First-principles data

compound, space group, case, method, remark, result
Sn3SeTe2, "P-3m1, No. 164", on the lattice of Pb3SeTe2, DFT (PBEsol), -, calculated band gap 0.00 eV
CsAlS2, C2/c, -, HSE06 hybrid DFT, -, mean electron effective mass 0.33 m_e
Cu4AgCo3, "Cm, No. 8", +3.38% shear strain between [100] and [010], HSE06 hybrid DFT, "doubtful: the cells may be in different spin or electronic states, so their differences needn't come from the stated change", density of states within about 0.2 eV of the Fermi level 0.299 states/eV per atom; spin polarisation near the Fermi level -21.63 %; largest spin moment on one atom 2.089 μB
Ni2PtGe4, "R-3m, No. 166", -1.2% biaxial strain in the (0001) plane, DFT (PBEsol), -, calculated band gap 0.00 eV